Task: estimate the PBEsol+DMFT result for hexagonal YNbN2 (space group P6_3/mmc) (+3% isotropic strain within the (0001) plane).
Answer: maximum PM-phase persistent d-shell moment 0.053 Bohr magnetons and maximum instantaneous local moment of a d shell 1.587 Bohr magnetons

Task: estimate the PBEsol+DMFT result for tetragonal SrRh2Sn2 (space group I4/mmm).
Answer: maximum PM-phase persistent d-shell moment 0.051 Bohr magnetons, maximum instantaneous local moment of a d shell 1.139 Bohr magnetons and m*/m_band 1.067

Q: What does PBEsol+DMFT give for orthorhombic Ta3Fe3Ni3AlGa2 (space group Imm2)?
A: The maximum PM-phase persistent d-shell moment is 0.832 Bohr magnetons, the maximum instantaneous local moment of a d shell is 1.832 Bohr magnetons and the m*/m_band is 1.891.

Q: What does PBEsol+DMFT give for Ti2ZrAl5 (space group I4/mmm)?
A: The maximum PM-phase persistent d-shell moment is 0.245 Bohr magnetons, the maximum instantaneous local moment of a d shell is 1.653 Bohr magnetons and the m*/m_band is 1.203.

Q: What does PBEsol+DMFT give for cubic TaNb2 (space group Fd-3m)?
A: The maximum PM-phase persistent d-shell moment is 0.107 Bohr magnetons, the maximum instantaneous local moment of a d shell is 1.727 Bohr magnetons and the m*/m_band is 1.051.

Task: estimate the PBEsol+DMFT result for FeSeS (space group Pmn21) (+2.25% shear strain between [010] and [001]).
Answer: maximum PM-phase persistent d-shell moment 0.023 Bohr magnetons and maximum instantaneous local moment of a d shell 1.466 Bohr magnetons

Task: estimate the PBEsol+DMFT result for rhombohedral Mo2N (space group R-3m).
Answer: maximum PM-phase persistent d-shell moment 0.070 Bohr magnetons, maximum instantaneous local moment of a d shell 1.742 Bohr magnetons and m*/m_band 1.133

Task: estimate the PBEsol+DMFT result for VB2 (space group R-3m).
Answer: maximum PM-phase persistent d-shell moment 0.062 Bohr magnetons, maximum instantaneous local moment of a d shell 1.766 Bohr magnetons and m*/m_band 1.178

Q: What does PBEsol+DMFT give for V2AlZn5 (space group C222)?
A: The maximum PM-phase persistent d-shell moment is 2.728 Bohr magnetons and the maximum instantaneous local moment of a d shell is 3.169 Bohr magnetons.

Task: estimate the PBEsol+DMFT result for orthorhombic Ir2Ni (space group Immm).
Answer: maximum PM-phase persistent d-shell moment 0.108 Bohr magnetons, maximum instantaneous local moment of a d shell 1.046 Bohr magnetons and m*/m_band 1.177

Task: estimate the PBEsol+DMFT result for monoclinic TiAl5 (space group C2/m).
Answer: maximum PM-phase persistent d-shell moment 0.332 Bohr magnetons, maximum instantaneous local moment of a d shell 1.702 Bohr magnetons and m*/m_band 1.169

Task: estimate the PBEsol+DMFT result for tetragonal WRu4Al3 (space group I4/mmm).
Answer: maximum PM-phase persistent d-shell moment 0.000 Bohr magnetons, maximum instantaneous local moment of a d shell 1.421 Bohr magnetons and m*/m_band 1.100

Q: What does PBEsol+DMFT give for rhombohedral NaFeO3 (space group R-3c) (lattice fixed to that of NaRuO3)?
A: The maximum PM-phase persistent d-shell moment is 2.949 Bohr magnetons and the maximum instantaneous local moment of a d shell is 3.218 Bohr magnetons.

Q: What does PBEsol+DMFT give for tetragonal SrCo2Ga2 (space group I4/mmm)?
A: The maximum PM-phase persistent d-shell moment is 0.164 Bohr magnetons, the maximum instantaneous local moment of a d shell is 1.412 Bohr magnetons and the m*/m_band is 1.333.

Q: What does PBEsol+DMFT give for cubic V2MoFe (space group Fm-3m)?
A: The maximum PM-phase persistent d-shell moment is 0.198 Bohr magnetons, the maximum instantaneous local moment of a d shell is 1.831 Bohr magnetons and the m*/m_band is 1.235.

Q: What does PBEsol+DMFT give for Mn4SSe3 (space group Cm) (remark: not the ground state)?
A: The maximum PM-phase persistent d-shell moment is 4.815 Bohr magnetons and the maximum instantaneous local moment of a d shell is 4.833 Bohr magnetons.